Calculations on tetragonal rubidium vanadium fluoride (Rb$_2$VF$_4$) in No. 139 with WC yield an electron effective mass of 0.49 m₀.
Calculations on trigonal lithium scandium arsenide (Li$_3$ScAs$_2$) in No. 164 with r2SCAN meta-GGA yield a C$_{44}$ of 52.11 GPa, an isotropic Poisson ratio (VRH) of 0.174, a longitudinal acoustic velocity (polycrystalline average) of 5.867 km s⁻¹, a polycrystalline transverse sound velocity of 3.684 km s⁻¹ and an elastic Debye temperature θ$_D$ of 479.7 K.
Calculations on trigonal MgCd$_3$S$_3$Se in No. 156 with DFT-LDA yield an average volume per atom of 24 Å3/atom.
Calculations on cubic barium zinc tungstate (Ba$_2$ZnWO$_6$) in No. 225 with r2SCAN meta-GGA yield a formation energy of -2.7 eV/atom.